First-principles data

[r2SCAN+U] Cr3Sb(PO4)4 (Pm): net moment = 0.38 μB per atom
[r2SCAN] Y5BiS4 (C2/m): reflectance (450 nm) = 24 %, reflectance (550 nm) = 24 %, reflectance (633 nm) = 43 %, reflectance (650 nm) = 47 %